Relaxed structures from a DFT study of S on Mo's site at the ⟨100⟩ edge dislocation in Mo (Im-3m)

They can include metastable forms and reference structures, such as a clean host or a free molecule. Learned potentials proposed many of the starting structures, and made any amorphous part.

The defect in the dipole's cell (Mo587S), relaxed in PBEsol with the first 378 atoms held:
588
Lattice="33.1361 0 0 0.0801 30.9729 2.2131 0 0 8.8525" pbc="T T T"
Mo 2.434 0.115 2.214
Mo 15.677 0.063 2.215
Mo 5.752 0.269 2.214
Mo 12.323 0.321 2.215
Mo 9.05 0.395 2.215
Mo 23.997 1.814 2.214
Mo 20.755 1.873 2.214
Mo 27.247 1.895 2.215
Mo 30.522 2.029 2.214
Mo 17.471 2.063 2.214
Mo 0.67 2.172 2.214
Mo 3.99 2.324 2.214
Mo 14.122 2.3 2.215
Mo 7.349 2.524 2.214
Mo 10.694 2.629 2.215
Mo 22.416 4.029 2.215
Mo 25.617 4.036 2.215
Mo 19.206 4.133 2.215
Mo 28.83 4.128 2.214
Mo 15.973 4.303 2.215
Mo 32.056 4.253 2.214
Mo 2.166 4.386 2.214
Mo 5.458 4.538 2.214
Mo 12.685 4.525 2.216
Mo 8.857 4.796 2.215
Mo 24.039 6.228 2.215
Mo 20.884 6.273 2.215
Mo 27.196 6.273 2.215
Mo 17.724 6.394 2.215
Mo 30.359 6.372 2.214
Mo 0.39 6.494 2.215
Mo 3.573 6.622 2.215
Mo 11.289 6.626 2.218
Mo 14.548 6.554 2.215
Mo 6.757 6.777 2.215
Mo 19.416 8.543 2.215
Mo 22.511 8.459 2.215
Mo 25.614 8.457 2.215
Mo 28.721 8.528 2.214
Mo 31.82 8.642 2.214
Mo 16.344 8.687 2.215
Mo 1.76 8.773 2.214
Mo 13.34 8.846 2.216
Mo 4.787 8.926 2.214
Mo 7.712 9.121 2.216
Mo 10.466 9.086 2.216
Mo 21.018 10.728 2.215
Mo 24.078 10.677 2.214
Mo 27.144 10.715 2.214
Mo 30.202 10.817 2.214
Mo 17.98 10.856 2.215
Mo 0.104 10.951 2.214
Mo 14.979 11.032 2.215
Mo 3.113 11.105 2.214
Mo 12.019 11.245 2.215
Mo 6.087 11.284 2.215
Mo 9.059 11.44 2.216
Mo 31.664 13.139 2.214
Mo 1.531 13.295 2.214
Mo 13.554 13.409 2.215
Mo 4.524 13.46 2.214
Mo 7.526 13.598 2.215
Mo 10.556 13.59 2.215
Mo 33.128 15.487 2.214
Mo 2.993 15.645 2.214
Mo 6.005 15.781 2.215
Mo 9.036 15.83 2.215
Mo 12.066 15.757 2.214
Mo 1.456 17.835 2.215
Mo 4.477 17.969 2.215
Mo 10.555 18.044 2.214
Mo 7.514 18.054 2.215
Mo 2.918 20.157 2.215
Mo 5.977 20.26 2.215
Mo 9.043 20.297 2.214
Mo 1.3 22.333 2.214
Mo 4.4 22.446 2.214
Mo 7.506 22.517 2.214
Mo 10.61 22.515 2.213
Mo 2.761 24.602 2.214
Mo 5.925 24.702 2.214
Mo 9.081 24.747 2.214
Mo 1.064 26.721 2.214
Mo 4.29 26.847 2.214
Mo 7.504 26.938 2.214
Mo 10.705 26.945 2.214
Mo 32.45 28.802 2.214
Mo 2.599 28.945 2.214
Mo 5.874 29.08 2.214
Mo 12.366 29.101 2.214
Mo 9.124 29.161 2.214
Mo 30.687 30.859 2.214
Mo 0.778 0.038 4.427
Mo 4.091 0.192 4.427
Mo 13.983 0.196 4.428
Mo 7.407 0.346 4.428
Mo 10.68 0.395 4.428
Mo 22.375 1.824 4.427
Mo 25.617 1.842 4.427
Mo 19.115 1.961 4.427
Mo 28.881 1.958 4.428
Mo 32.161 2.1 4.427
Mo 2.322 2.247 4.427
Mo 15.801 2.174 4.428
Mo 5.661 2.414 4.427
Mo 12.339 2.514 4.428
Mo 9 2.595 4.428
Mo 24.013 4.018 4.428
Mo 20.811 4.069 4.428
Mo 27.222 4.077 4.428
Mo 17.583 4.215 4.428
Mo 30.44 4.188 4.428
Mo 0.538 4.319 4.428
Mo 14.342 4.405 4.428
Mo 3.791 4.456 4.427
Mo 7.144 4.661 4.428
Mo 10.455 4.899 4.429
Mo 22.459 6.238 4.428
Mo 25.615 6.241 4.428
Mo 19.301 6.326 4.428
Mo 28.774 6.317 4.427
Mo 31.938 6.432 4.428
Mo 16.128 6.475 4.428
Mo 1.97 6.557 4.427
Mo 12.932 6.615 4.43
Mo 5.148 6.69 4.428
Mo 8.415 6.878 4.427
Mo 24.06 8.447 4.428
Mo 20.96 8.493 4.428
Mo 27.167 8.486 4.428
Mo 17.872 8.609 4.428
Mo 30.271 8.582 4.427
Mo 0.225 8.705 4.427
Mo 3.281 8.844 4.428
Mo 14.824 8.769 4.429
Mo 11.86 8.926 4.429
Mo 6.259 9.002 4.428
Mo 9.098 9.301 4.43
Mo 22.546 10.692 4.428
Mo 25.611 10.685 4.427
Mo 19.496 10.786 4.428
Mo 28.675 10.76 4.427
Mo 16.474 10.94 4.428
Mo 31.725 10.88 4.427
Mo 1.613 11.026 4.427
Mo 13.495 11.123 4.428
Mo 4.602 11.191 4.428
Mo 7.555 11.398 4.428
Mo 10.557 11.389 4.429
Mo 30.156 13.068 4.427
Mo 0.031 13.216 4.427
Mo 15.046 13.31 4.428
Mo 3.028 13.378 4.427
Mo 6.022 13.54 4.428
Mo 12.062 13.508 4.428
Mo 9.043 13.622 4.428
Mo 31.628 15.407 4.428
Mo 1.492 15.567 4.427
Mo 4.498 15.715 4.428
Mo 7.518 15.821 4.428
Mo 10.553 15.811 4.428
Mo 33.089 17.759 4.428
Mo 2.965 17.906 4.428
Mo 5.994 18.022 4.428
Mo 12.071 18.002 4.427
Mo 9.035 18.062 4.428
Mo 1.396 20.094 4.428
Mo 4.446 20.214 4.428
Mo 7.51 20.289 4.427
Mo 10.575 20.283 4.427
Mo 2.85 22.392 4.428
Mo 5.954 22.488 4.427
Mo 9.06 22.527 4.427
Mo 1.182 24.542 4.427
Mo 4.346 24.657 4.427
Mo 7.506 24.734 4.427
Mo 10.661 24.736 4.427
Mo 32.583 26.655 4.427
Mo 2.68 26.786 4.427
Mo 5.898 26.898 4.427
Mo 12.31 26.905 4.427
Mo 9.107 26.956 4.427
Mo 0.96 28.874 4.427
Mo 4.24 29.016 4.427
Mo 14.005 29.014 4.428
Mo 7.503 29.132 4.427
Mo 10.745 29.151 4.428
Mo 29.029 30.782 4.428
Mo 32.342 30.936 4.427
Mo 2.434 0.115 6.641
Mo 15.677 0.063 6.641
Mo 5.753 0.269 6.64
Mo 12.323 0.321 6.641
Mo 9.05 0.395 6.641
Mo 23.997 1.814 6.641
Mo 20.755 1.873 6.64
Mo 27.247 1.895 6.641
Mo 30.522 2.029 6.641
Mo 17.471 2.063 6.641
Mo 0.67 2.172 6.641
Mo 3.99 2.324 6.64
Mo 14.122 2.3 6.641
Mo 7.349 2.524 6.641
Mo 10.694 2.629 6.641
Mo 22.416 4.029 6.641
Mo 25.617 4.036 6.641
Mo 19.206 4.133 6.641
Mo 28.83 4.128 6.641
Mo 15.973 4.303 6.641
Mo 32.056 4.253 6.641
Mo 2.166 4.386 6.641
Mo 5.458 4.538 6.64
Mo 12.685 4.525 6.642
Mo 8.857 4.797 6.641
Mo 24.039 6.228 6.641
Mo 20.884 6.273 6.641
Mo 27.196 6.273 6.641
Mo 17.724 6.394 6.641
Mo 30.359 6.372 6.64
Mo 0.39 6.494 6.641
Mo 3.573 6.622 6.641
Mo 11.289 6.626 6.643
Mo 14.548 6.554 6.642
Mo 6.757 6.777 6.641
Mo 19.416 8.543 6.641
Mo 22.511 8.459 6.641
Mo 25.614 8.457 6.641
Mo 28.721 8.528 6.641
Mo 31.82 8.642 6.64
Mo 16.344 8.687 6.642
Mo 1.76 8.773 6.64
Mo 13.34 8.846 6.643
Mo 4.787 8.926 6.641
Mo 7.712 9.121 6.642
Mo 10.466 9.086 6.643
Mo 21.018 10.728 6.641
Mo 24.078 10.677 6.641
Mo 27.144 10.715 6.64
Mo 30.202 10.817 6.64
Mo 17.98 10.856 6.641
Mo 0.104 10.951 6.64
Mo 14.979 11.032 6.641
Mo 3.113 11.105 6.64
Mo 12.019 11.245 6.641
Mo 6.087 11.284 6.641
Mo 9.059 11.44 6.642
Mo 31.664 13.139 6.64
Mo 1.531 13.295 6.64
Mo 13.554 13.409 6.641
Mo 4.524 13.46 6.64
Mo 7.526 13.598 6.641
Mo 10.556 13.59 6.641
Mo 33.128 15.487 6.64
Mo 2.993 15.645 6.641
Mo 6.005 15.781 6.641
Mo 9.036 15.83 6.641
Mo 12.066 15.757 6.641
Mo 1.456 17.835 6.641
Mo 4.477 17.969 6.641
Mo 10.555 18.044 6.64
Mo 7.514 18.054 6.641
Mo 2.918 20.157 6.641
Mo 5.977 20.26 6.641
Mo 9.043 20.297 6.64
Mo 1.3 22.333 6.641
Mo 4.4 22.446 6.641
Mo 7.506 22.517 6.64
Mo 10.61 22.515 6.64
Mo 2.761 24.602 6.641
Mo 5.925 24.702 6.64
Mo 9.081 24.747 6.64
Mo 1.064 26.721 6.64
Mo 4.29 26.847 6.64
Mo 7.504 26.938 6.64
Mo 10.705 26.945 6.64
Mo 32.45 28.802 6.641
Mo 2.599 28.945 6.64
Mo 5.874 29.08 6.64
Mo 12.366 29.101 6.641
Mo 9.124 29.161 6.64
Mo 30.687 30.859 6.641
Mo 0.778 0.038 8.854
Mo 4.091 0.192 8.854
Mo 13.983 0.196 8.854
Mo 7.407 0.346 8.854
Mo 10.68 0.395 8.855
Mo 22.375 1.824 8.854
Mo 25.617 1.842 8.854
Mo 19.115 1.961 8.854
Mo 28.881 1.958 8.855
Mo 32.161 2.1 8.854
Mo 2.322 2.247 8.854
Mo 15.801 2.174 8.855
Mo 5.661 2.414 8.854
Mo 12.339 2.514 8.855
Mo 9 2.595 8.855
Mo 24.013 4.018 8.855
Mo 20.811 4.069 8.854
Mo 27.222 4.077 8.854
Mo 17.583 4.215 8.854
Mo 30.44 4.188 8.854
Mo 0.538 4.319 8.854
Mo 14.341 4.405 8.855
Mo 3.791 4.456 8.854
Mo 7.144 4.661 8.855
Mo 10.456 4.897 8.856
Mo 22.459 6.238 8.855
Mo 25.615 6.241 8.855
Mo 19.301 6.326 8.855
Mo 28.774 6.317 8.854
Mo 31.938 6.432 8.855
Mo 16.128 6.475 8.855
Mo 1.97 6.557 8.854
Mo 12.932 6.615 8.857
Mo 5.148 6.69 8.855
Mo 8.415 6.878 8.854
Mo 24.06 8.447 8.855
Mo 20.96 8.493 8.855
Mo 27.167 8.486 8.854
Mo 17.872 8.609 8.855
Mo 30.271 8.582 8.854
Mo 0.225 8.705 8.854
Mo 3.281 8.844 8.854
Mo 14.824 8.769 8.856
Mo 11.86 8.926 8.856
Mo 6.259 9.002 8.855
Mo 9.098 9.301 8.856
Mo 22.546 10.692 8.854
Mo 25.611 10.685 8.854
Mo 19.496 10.786 8.855
Mo 28.675 10.76 8.854
Mo 16.474 10.94 8.855
Mo 31.725 10.88 8.854
Mo 1.613 11.026 8.854
Mo 13.495 11.123 8.855
Mo 4.602 11.192 8.854
Mo 7.555 11.398 8.854
Mo 10.557 11.389 8.855
Mo 30.156 13.068 8.854
Mo 0.031 13.216 8.854
Mo 15.046 13.31 8.855
Mo 3.028 13.378 8.854
Mo 6.022 13.54 8.855
Mo 12.062 13.508 8.855
Mo 9.043 13.622 8.855
Mo 31.628 15.407 8.854
Mo 1.492 15.567 8.854
Mo 4.498 15.715 8.855
Mo 7.518 15.821 8.855
Mo 10.553 15.811 8.854
Mo 33.089 17.759 8.855
Mo 2.965 17.906 8.854
Mo 5.994 18.022 8.855
Mo 12.071 18.002 8.854
Mo 9.035 18.062 8.854
Mo 1.396 20.094 8.855
Mo 4.446 20.214 8.854
Mo 7.51 20.289 8.854
Mo 10.575 20.283 8.854
Mo 2.85 22.392 8.854
Mo 5.954 22.488 8.854
Mo 9.06 22.527 8.854
Mo 1.182 24.542 8.854
Mo 4.346 24.657 8.854
Mo 7.506 24.734 8.854
Mo 10.661 24.736 8.853
Mo 32.583 26.655 8.854
Mo 2.68 26.786 8.854
Mo 5.898 26.898 8.854
Mo 12.31 26.905 8.854
Mo 9.107 26.956 8.854
Mo 0.96 28.874 8.854
Mo 4.24 29.016 8.854
Mo 14.005 29.014 8.854
Mo 7.503 29.132 8.854
Mo 10.745 29.151 8.854
Mo 29.029 30.782 8.854
Mo 32.342 30.936 8.854
Mo 22.571 12.929 2.214
Mo 25.612 12.928 2.214
Mo 19.542 13.031 2.215
Mo 28.644 13.014 2.214
Mo 16.538 13.208 2.215
Mo 24.094 15.145 2.214
Mo 21.061 15.204 2.214
Mo 27.118 15.212 2.214
Mo 30.127 15.34 2.214
Mo 18.053 15.375 2.214
Mo 15.062 15.58 2.214
Mo 22.568 17.378 2.214
Mo 25.582 17.413 2.214
Mo 19.569 17.537 2.213
Mo 28.58 17.541 2.215
Mo 31.579 17.687 2.215
Mo 16.582 17.754 2.214
Mo 13.581 17.937 2.214
Mo 24.026 19.583 2.214
Mo 21.145 19.731 2.213
Mo 26.973 19.757 2.215
Mo 18.16 19.914 2.213
Mo 29.971 19.885 2.215
Mo 33.003 20.025 2.215
Mo 15.15 20.117 2.213
Mo 12.106 20.248 2.214
S 22.592 21.722 2.214
Mo 25.255 21.986 2.215
Mo 19.81 22.097 2.211
Mo 28.261 22.076 2.215
Mo 31.335 22.203 2.214
Mo 16.806 22.277 2.213
Mo 13.717 22.433 2.213
Mo 21.932 24.064 2.211
Mo 26.355 24.258 2.215
Mo 18.606 24.399 2.213
Mo 29.548 24.352 2.215
Mo 32.727 24.477 2.214
Mo 15.422 24.577 2.213
Mo 12.245 24.703 2.214
Mo 23.907 26.025 2.216
Mo 20.597 26.361 2.213
Mo 27.712 26.453 2.215
Mo 30.956 26.586 2.214
Mo 17.205 26.653 2.213
Mo 13.935 26.839 2.214
Mo 22.397 28.4 2.214
Mo 25.729 28.41 2.214
Mo 19.038 28.65 2.213
Mo 29.145 28.657 2.215
Mo 15.667 28.902 2.214
Mo 24.072 30.567 2.214
Mo 20.791 30.676 2.214
Mo 27.358 30.696 2.215
Mo 17.447 30.901 2.214
Mo 24.092 12.914 4.427
Mo 21.054 12.966 4.428
Mo 27.13 12.961 4.428
Mo 18.036 13.111 4.428
Mo 22.575 15.158 4.426
Mo 25.609 15.17 4.424
Mo 19.553 15.279 4.424
Mo 28.623 15.276 4.426
Mo 16.558 15.481 4.426
Mo 13.566 15.675 4.427
Mo 21.055 17.429 4.424
Mo 24.09 17.355 4.426
Mo 27.089 17.473 4.425
Mo 18.073 17.646 4.425
Mo 30.083 17.613 4.428
Mo 15.083 17.853 4.426
Mo 25.523 19.652 4.433
Mo 19.619 19.802 4.432
Mo 28.486 19.814 4.427
Mo 16.646 20.029 4.425
Mo 31.491 19.956 4.426
Mo 13.626 20.191 4.426
Mo 23.906 21.801 4.353
Mo 21.246 21.908 4.384
Mo 26.782 22.017 4.413
Mo 29.803 22.137 4.424
Mo 18.307 22.183 4.418
Mo 32.885 22.268 4.427
Mo 15.257 22.365 4.423
Mo 12.165 22.485 4.427
Mo 20.226 24.276 4.427
Mo 27.966 24.295 4.431
Mo 31.146 24.413 4.429
Mo 17.027 24.493 4.426
Mo 13.834 24.65 4.426
Mo 22.292 26.2 4.419
Mo 26.056 26.36 4.429
Mo 18.877 26.535 4.422
Mo 29.346 26.521 4.428
Mo 15.562 26.754 4.425
Mo 24.083 28.328 4.419
Mo 20.738 28.51 4.422
Mo 27.474 28.569 4.428
Mo 30.807 28.73 4.428
Mo 17.349 28.783 4.427
Mo 22.441 30.597 4.427
Mo 25.709 30.609 4.429
Mo 19.126 30.784 4.427
Mo 22.569 19.515 4.482
Mo 24.696 24.256 4.453
Mo 22.572 12.928 6.641
Mo 25.612 12.927 6.64
Mo 19.542 13.029 6.641
Mo 28.645 13.012 6.64
Mo 16.537 13.206 6.641
Mo 24.093 15.149 6.64
Mo 21.06 15.207 6.64
Mo 27.117 15.216 6.64
Mo 30.125 15.34 6.641
Mo 18.053 15.373 6.64
Mo 15.065 15.58 6.64
Mo 22.572 17.373 6.64
Mo 25.594 17.405 6.64
Mo 19.558 17.527 6.64
Mo 28.586 17.54 6.641
Mo 31.582 17.688 6.641
Mo 16.578 17.754 6.639
Mo 13.579 17.936 6.64
Mo 24.072 19.558 6.641
Mo 21.069 19.655 6.64
Mo 27.009 19.74 6.641
Mo 18.129 19.924 6.639
Mo 29.987 19.885 6.641
Mo 33.008 20.025 6.642
Mo 15.137 20.118 6.639
Mo 12.102 20.248 6.64
Mo 22.621 21.743 6.639
Mo 25.335 21.929 6.642
Mo 19.794 22.09 6.639
Mo 28.283 22.072 6.642
Mo 31.336 22.203 6.641
Mo 16.793 22.281 6.638
Mo 13.715 22.434 6.64
Mo 21.843 24.167 6.637
Mo 26.34 24.249 6.641
Mo 29.544 24.349 6.641
Mo 18.607 24.399 6.639
Mo 32.728 24.477 6.64
Mo 15.418 24.578 6.639
Mo 12.244 24.704 6.64
Mo 23.894 26.076 6.641
Mo 20.549 26.395 6.639
Mo 27.711 26.45 6.641
Mo 30.958 26.586 6.641
Mo 17.196 26.654 6.64
Mo 13.934 26.84 6.64
Mo 22.393 28.404 6.64
Mo 25.724 28.403 6.641
Mo 19.033 28.654 6.64
Mo 29.144 28.657 6.641
Mo 15.669 28.902 6.641
Mo 24.072 30.566 6.641
Mo 20.791 30.676 6.64
Mo 27.358 30.697 6.641
Mo 17.445 30.903 6.641
Mo 22.568 19.515 8.798
Mo 25.523 19.651 8.849
Mo 19.618 19.802 8.847
Mo 20.227 24.276 8.85
Mo 24.697 24.254 8.832
Mo 24.092 12.914 8.854
Mo 21.054 12.966 8.854
Mo 27.13 12.962 8.852
Mo 18.036 13.111 8.854
Mo 22.576 15.158 8.856
Mo 25.609 15.17 8.857
Mo 19.553 15.28 8.858
Mo 28.623 15.276 8.855
Mo 16.558 15.481 8.855
Mo 13.566 15.676 8.853
Mo 21.054 17.43 8.856
Mo 24.089 17.355 8.855
Mo 27.089 17.474 8.856
Mo 18.072 17.646 8.855
Mo 30.083 17.613 8.855
Mo 15.083 17.854 8.854
Mo 28.486 19.814 8.855
Mo 16.646 20.029 8.854
Mo 31.491 19.956 8.856
Mo 13.626 20.191 8.853
Mo 23.906 21.8 8.93
Mo 21.247 21.908 8.89
Mo 26.781 22.017 8.869
Mo 29.803 22.137 8.858
Mo 18.307 22.183 8.857
Mo 32.885 22.268 8.855
Mo 15.257 22.364 8.856
Mo 12.165 22.485 8.853
Mo 27.965 24.295 8.851
Mo 31.146 24.413 8.854
Mo 17.027 24.492 8.852
Mo 13.834 24.65 8.853
Mo 22.294 26.2 8.859
Mo 26.055 26.36 8.853
Mo 18.877 26.535 8.857
Mo 29.346 26.521 8.854
Mo 15.563 26.754 8.855
Mo 24.083 28.328 8.861
Mo 20.739 28.509 8.857
Mo 27.473 28.569 8.854
Mo 30.807 28.73 8.854
Mo 17.349 28.783 8.854
Mo 22.442 30.597 8.854
Mo 25.71 30.609 8.853
Mo 19.127 30.784 8.854
